| formula | symmetry | system | theory | remark | isotropic hyperfine coupling to arsenic-75 [MHz] | ⁷⁵As anisotropic HFCC (A∥ − A_iso)/2 [MHz] |
|---|---|---|---|---|---|---|
| zinc-blende GaAs | F-43m | As on Ga's site, charge +1, spin 1/2, about Td symmetry, nucleus: As with 4 As at 2.53 to 2.54 Å, part of the defect, 2.53 Å from the atom with the most spin | DD-PBE0 on HSE06 geometries | the isotropic part lacks core polarization | 2627 | 0.00 |
| α-quartz SiO2 | P3221 | As on Si's site next to F on O's site, charge +1, spin 1/2, about C1 symmetry, nucleus: As with 3 O at 1.69 to 1.72 Å, part of the defect and with the most spin | HSE06 hybrid DFT | this charge is never the stable one; the isotropic part lacks core polarization; in a test radical the isotropic part was over 25% off the all-electron value | 3408 | 136 |